{"compound": "monoclinic ordered Mg₀.₂₅Cd₀.₇₅Se₀.₅Te₀.₅", "space_group": "Pm", "system": "Teᵢ⁰, periodic cell with 32 atoms", "method": "PBE0", "computed largest spacing between adjacent energy levels near the Fermi level [eV]": 2.312, "computed occupied-unoccupied gap [eV]": 2.312}